Calculated properties

formula, space group, theory, remark, formation energy referenced to the C2/m phases of TaAs2 and TaP2 [meV atom⁻¹]
triclinic Ta2AsP3, P1, DFT-LDA, -, 10.16
Ta4As3P5, P1, LAK, doubtful: it includes the strain energy of another functional's geometry, 15.33